Computed values

When polar orthorhombic (Pca21) ZrO2 with Y on 6.25% of the cation sites and compensating vacancies on 1.56% of the O sites ((001) film at -2% biaxial strain, one quasi-random Zr30Y2O63 cell, uniform polarization reversal through the tetragonal structure) is calculated with GGA-PBEsol (remark: not checked against measurements), the ΔEsw (switching barrier) is 29.6 meV per formula unit, the end-point energy difference of the switching path (final minus initial) at fixed dopant arrangement is 15.1 meV per formula unit and the spontaneous polarization Ps (half the switched charge along c) is 54.0 μC cm⁻².

We ran r²SCAN on a freestanding 2.29 nm thick membrane with (110) surface orientation, made of cubic Rh (Fm-3m, no. 225) (17 ML thick) (remark: magnetic here, unlike the bulk, perhaps spuriously) and found that its optimized spacing between layers 1 and 2, counted from the top surface is 1.197 Å, its optimized spacing between layers 2 and 3, counted from the top surface is 1.394 Å and its optimized spacing between layers 3 and 4, counted from the top surface is 1.351 Å.

When breakdown of CCC already adsorbed on ruthenium (0001) into C2* and adsorbed C is calculated with harmonic transition-state theory on r2SCAN+rVV10//rev-vdW-DF2 (remark: the same calculation in rev-vdW-DF2 missed its lab check on barriers; only an estimate, as no saddle converged), the lg(k_fwd/s⁻¹) at 200 °C is -0.9, the lg(k_fwd/s⁻¹) at 300 °C is 1.5, the lg(k_fwd/s⁻¹) at 400 °C is 3.2 and the lg(k_rev/s⁻¹) at 300 °C, site-normalised, unit coverages is -2.1.

We ran r2SCAN with HSE06 band edges on interstitial Mg in α-quartz SiO2 (P3221) (remark: a lower state may be missing; such peaks were too low in GaN) and found that its vertical emission energy for radiative hole capture by the 0 state is 2.40 eV.

When the aqueous cleavage of the Y-O bond of Y(OH)2(H2O)-OSi(OH)3 (a cluster model of a silicate of Y) by H3PO4 (3 further explicit waters, etchant at 1 mol/L, an alternative to the lowest path found, a path on which the metal first binds the new group) is calculated with r2SCAN-D4/SMD//B3LYP-D4 (remark: this method missed its lab check; the metal has fewer neighbors than in many solids, so may react far more easily than its film; the metal may hold too few waters; ωB97M-V's barriers on metals are below measured ones; forms with a further bridge, which can be much lower, were left out), the Δ‡G at 25 °C (greatest increase from the reactants or any preceding local minimum) is 52.4 kJ/mol.

When a single B-for-Al substitution in the terminating Al plane of Al3Ta(110) is calculated with BEEF-vdW on rescaled rev-vdW-DF2 geometries (remark: the same calculation in rev-vdW-DF2 missed its lab check on pure metals), the formation energy of substitutional B at the Al site relative to BH3(g) − 3/2 H2(g) and Al(s) is 0.52 eV and the ΔE_seg (this site minus the equivalent site at 5.3 Å depth) is -0.86 eV.

When an extra Rb atom in hydrogenated amorphous silicon carbonitride (SiCN:H) with 39% H (Fermi level at mid-gap) is calculated with PBEsol on r2SCAN geometries (remark: not checked against measurements; the glass is a bond-switching model), the equilibrium charge state is 1 e.

We ran B3LYP-D4/C-PCM on the third intermediate in the aqueous cleavage of the Si-N bond of SiF3-N(SiH3)2 (a cluster model of silicon nitride) by F⁻ with NH4⁺ (3 further explicit waters, etchant at 1 mol/L, its parts already together, associative path; at this point: adduct) and found that its r(Si–N_leaving) is 2.020 Å, its interatomic distance between Si and O in the new bond is 1.824 Å and its angle θ between the newly formed bond and the bond to the leaving group (LG) is 86 °.